Computed values

Formula & Case & Theory & Remark & q(E_F = E_VBM), Si [e] & Thermodynamically stable charge state for E_F at the Si CBM [e] \\
\hline
SiO2 on (001)-oriented Si (structure model 3) & Si dangling bond (backed by three Si, a centre of the Pb family) with added O near the interface, 0.9 Å from interface 1 on the Si side & HSE06 & one site in one model; shallow levels aren't counted; a lower structure may be missing; the passivant also bonds to other atoms; includes a wider rearrangement of the stack; its rebonding leaves an atom further out short of a bond & 1 & 0.00 \\